First-principles data

I2 adsorbed on Si-terminated MnP-type RhSi(011) (axes b < a < c) precovered with 8.8 Cl per nm², simulation cell of 1.58 nm² in the surface plane by RPBE//rev-vdW-DF2 (remark: the same calculation in rev-vdW-DF2 missed its lab check on clean surfaces) -> binding energy to the surface (negative if bound) 0.62 eV
CH3* on Al/Ni-terminated NiAl(110) bearing 2.4 pre-adsorbed 1-dimethylamino-2-propoxide (dmap) ligands per nm², 1.64 nm² cell, dmap: 1-dimethylamino-2-propoxide by rev-vdW-DF2 (remark: this method missed its lab check on clean surfaces; the layer rearranges into a lower form than its reference) -> binding energy to the surface (negative if bound) -1.55 eV